gaseous RuO2I, name: iododioxoruthenium / ωB97M-V without VV10//ωB97X-D3(BJ) (remark: not checked against measurements) / mean electronic polarisability at zero frequency 11.9 Å³
pair of neutral Na and Pt atoms in vacuum, lowest state found, referenced to the free atoms / scalar-relativistic LDA (remark: not checked against measurements; lacks spin-orbit coupling, which matters here) / interaction potential at an internuclear distance of 0.9 Å 154.4 eV / interaction potential at an internuclear distance of 1 Å 96.26 eV / interaction potential at an internuclear distance of 1.1 Å 60.14 eV / interaction potential at an internuclear distance of 1.2 Å 37.43 eV / interaction potential at an internuclear distance of 1.3 Å 22.94 eV / interaction potential at an internuclear distance of 1.4 Å 13.82 eV
gaseous RhH(chd), name: (1,3-cyclohexadiene)hydridorhodium / ωB97M-V//ωB97X-D3(BJ) (remark: not checked against measurements) / vertical IP 7.37 eV / ionization energy (adiabatic, cation rearranged) 6.40 eV / vertical electron affinity (VEA) 0.30 eV / adiabatic electron affinity 0.75 eV / vertical electron detachment energy of the anion 1.02 eV
zinc-blende InP (space group F-43m), interstitial Cu, charge +1, no free-carrier scattering, 1e20 defects/cm³ / PBEsol (partly with r2SCAN force constants) + T-matrix and Boltzmann transport (remark: the same calculation in r2SCAN missed its lab check on dopants that give free carriers; the defect's scattering is probably a little low; rough, as an atom is too loosely held to be harmonic) / mean defect-induced phonon scattering rate at 0.5 THz 0.050 ns⁻¹ / mean defect-induced phonon scattering rate at 1 THz 2.4 ns⁻¹ / mean defect-induced phonon scattering rate at 1.5 THz 36 ns⁻¹ / mean defect-induced phonon scattering rate at 2 THz 45 ns⁻¹ / mean defect-induced phonon scattering rate at 3 THz 22 ns⁻¹
gaseous Sb(SH)⁺, cation of: (sulfanyl)antimony / ωB97M-V//ωB97X-D3(BJ) / spin multiplicity of the ground state 2
gaseous Zr(MeCp)⁻, triplet, anion of: (methylcyclopentadienyl)zirconium / PBE0-D3(BJ)//ωB97X-D3(BJ) (remark: the singlet is spin-contaminated, so the true gap is probably about twice this) / singlet energy relative to the triplet (without ZPE) 0.36 eV
gaseous La(iPr-fmd), name: (N,N'-diisopropylformamidinato)lanthanum / ωB97M-V//ωB97X-D3(BJ) (remark: a ground state's spin is unsure) / spin multiplicity of the ground state 1
the gas-phase dissociative electron attachment e⁻ + GeClBr2 → GeClBr + Br⁻ / CCSD(T)//ωB97X-D3(BJ) (remark: not checked against measurements) / thermochemical threshold at 0 K -1.89 eV
Ruddlesden-Popper Sr4Ti3O10, (001) film at -3% biaxial strain, space group Cmce, the ideal Ruddlesden-Popper cell's axes a ≤ b / DFT (PBEsol) (remark: the same calculation in r2SCAN+rVV10 missed its lab check; the Ruddlesden-Popper cell can't hold tilts that may lower it; r2SCAN+rVV10 missed a lab check of how strain shifts anatase's soft mode) / soft-mode frequency (E ∥ a) 134 cm⁻¹ / polar soft-mode frequency ω<sub>SM</sub> along b 134 cm⁻¹ / soft-mode frequency along the c axis 115 cm⁻¹ / fraction of the a-axis ionic permittivity due to the soft mode 0.10 / fractional soft-mode contribution to ε<sub>ion</sub> along b 0.10 / ratio of the soft-mode dielectric strength to the ionic permittivity along c 0.20
gaseous GaBr3(PMe3), name: tribromo(trimethylphosphine)gallium / ωB97X-D3(BJ) / Ga partial atomic charge (Hirshfeld) 0.27 e / partial charge per Br atom (Hirshfeld) -0.24 e / Hirshfeld charge on the trimethylphosphine ligand 0.45 e
HCN adsorbed on Ru(0001) with an N precoverage of 5.9 nm⁻², slab cell with a surface area of 1.02 nm² / rev-vdW-DF2 / net Bader charge of the adsorbate -0.63 e / ΔWF on adsorption -0.19 eV / wavenumber of the stiffest harmonic adsorbate mode 2990 cm⁻¹
cation-codoped polar orthorhombic ZrO<sub>2</sub> containing La (6.25% of cation sites) and Nb (6.25% of cation sites), (001)-oriented film at +2% biaxial strain, single Zr<sub>28</sub>La<sub>2</sub>Nb<sub>2</sub>O<sub>64</sub> special quasirandom structure / r2SCAN+rVV10 (remark: not checked against measurements) / mean strain-clamped static permittivity, electronic plus ionic 31.1 / out-of-plane static relative permittivity of the film, strain-clamped 33.8 / mean electronic dielectric constant 5.09 / static dielectric constant for E ∥ a (long axis), clamped cell 23.3 / ε<sub>22</sub>(0), electronic plus ionic, at fixed strain 36.0 / static dielectric constant parallel to the polarization axis c at constant strain 33.8
gaseous Ir(PF3)3⁻, singlet, anion of: tris(trifluorophosphine)iridium / ωB97X-D3(BJ) / Ir partial atomic charge (Hirshfeld) -0.34 e / Hirshfeld charge on each trifluorophosphine ligand -0.22 e
WC (space group P-6m2, No. 187), randomly distributed Cl_C substitutional defects, 2.9 defects per 100 lattice sites, i.e. 6% of the C sublattice / r2SCAN on PBEsol geometries / electronic density of states at the Fermi energy, N(E<sub>F</sub>) 0.13 states/(eV atom)
amorphous WO3 with 4.1 OH per nm² (a model of tungsten's native oxide), reaction OH* + EtOH → OEt* + H2O (EtOH = ethanol), 1.46 nm² cell, gas at 10 Pa / transition-state theory on HSE06-D3(BJ)//r2SCAN+rVV10 (remark: r2SCAN+rVV10 missed its lab check on sticking probabilities; one patch of a glass that a learned potential made) / activation energy for reaction out of the adsorbed state from the Arrhenius equation at 250 °C 1.32 eV / log10 of the forward rate constant from the adsorbed state (s⁻¹) at 250 °C 0.3 / lg(k<sub>rev</sub>/s⁻¹), T = 250 °C 10.1 / log10 of the reaction probability at 250 °C -10.3
gas-phase reaction WOCl4 → WCl4 + O / PBE0-D3(BJ) (remark: not checked against measurements) / Δ<sub>r</sub>H(298 K) 569.1 kJ mol⁻¹ / reaction entropy change, ΔS<sub>r</sub>, at 298 K and 1 bar 157 J/(mol K)
pseudomorphic Cu on Ir(100), 1 monolayer / r2SCAN+rVV10 / work function Φ 4.36 eV / shortest distance between the first layer and substrate Ir atoms 2.58 Å / Bader charge q per atom, first atomic layer 0.16 e / absolute value of the Hirshfeld-projected spin moment per atom, top layer 0.00 μB / d-band center of the top layer relative to the Fermi level -2.32 eV
VO<sub>3</sub> (space group C2/m, No. 12) / RPBE//rev-vdW-DF2 (remark: not checked against measurements; has imaginary modes; open d shells are described poorly without a U) / formation energy -1.9 eV atom⁻¹
Si dangling bond back-bonded to three N atoms near the interface of Si<sub>3</sub>N<sub>4</sub> on the polar faces of GaN, 1.0 Å into the amorphous Si3N4 from interface 2, the N face, (000-1), of GaN against Si3N4, total charge +1, reaction: Si-H + H on an anion → bare Si + H2 / DFT (r2SCAN) (remark: one path at one site in one model; the bonds that change differ from those named; only H's modes are counted, with one too many at the saddle; not checked against measurements) / zero-point vibrational energy (ZPVE) correction to the forward barrier height, with H -0.135 eV / ZPE correction to the forward barrier (D) -0.096 eV / ΔE<sub>ZPE</sub>,rev (H) 0.038 eV / zero-point vibrational energy correction to the reverse activation barrier, deuterium isotope 0.027 eV / zero-point energy of the products minus that of the reactants, with hydrogen -0.173 eV / change in reaction energy due to zero-point energy, deuterated -0.123 eV
Zn-substituted rutile TiO<sub>2</sub> (12-f.u. supercell, 1 Zn_Ti, 1 oxygen vacancy), lowest-energy configuration found, zero stress, space group Pm, axes of the ideal rutile cell with a ≤ b / DFT (PBEsol) (remark: not checked against measurements; undoped rutile TiO2 comes out much too soft; includes local shifts around the defects) / average a-axis polar displacement of titanium atoms 0.001 Å / average b-axis polar displacement of titanium atoms 0.001 Å / mean polar displacement Δ_Ti along c 0.081 Å
HfCp(NMe2)3 adsorbed on Si(100)-(2×1), with one F on each dimer atom, adsorbed as the whole molecule, 0.85 per square nanometre / rev-vdW-DF2//r2SCAN+rVV10 (remark: not checked against measurements; partly dissociated, with a bond stretched by over 18%; at best metastable, as a reacted form is lower in r2SCAN+rVV10) / binding energy to the surface (negative if bound) -1.02 eV
AlHF(ads) → AlF(ads) + H(ads) on Al-terminated Al<sub>3</sub>Ti(110) / harmonic transition-state theory on RPBE//rev-vdW-DF2 / log10(k<sub>1</sub>/s⁻¹), forward step, T = 200 °C 10.2 / log10(k<sub>1</sub>/s⁻¹), forward step, T = 300 °C 10.8 / log10(k<sub>1</sub>/s⁻¹), forward step, T = 400 °C 11.3 / log10(k<sub>rev</sub>/s⁻¹) at 300 °C, per site at unit coverages 11.5
InGaZnO<sub>4</sub> (amorphous, low density, 5.24 g/cm³), Zn atom (bonded to 4 O at 1.86 to 2.17 Å), quenched, defect-free, sample ID 2 / HSE06 on r2SCAN geometries (remark: such values missed their lab check; a learned potential made the glass) / ⁶⁷Zn NMR quadrupolar coupling parameter C_Q -40.7 MHz
P42/nmc HfO<sub>2</sub> with 6.25 cation% Si layered plane by plane into adjacent cation planes normal to the polar phase's c-axis, supercell of Hf<sub>30</sub>Si<sub>2</sub>O<sub>64</sub>, σ<sub>ij</sub> = 0 for all components / DFT (r2SCAN) (remark: the same calculation in r2SCAN+rVV10 missed its lab check; the tetragonal cell is distorted, and is tetragonal only on average; the cell is held, and may deform if free; linear only in small fields) / mean strain-clamped static permittivity, electronic plus ionic 38.0 / minimum principal value of the static relative permittivity tensor at fixed strain 19.0 / intermediate principal value of the clamped static dielectric tensor 40.7 / largest principal static relative permittivity ε^S 54.1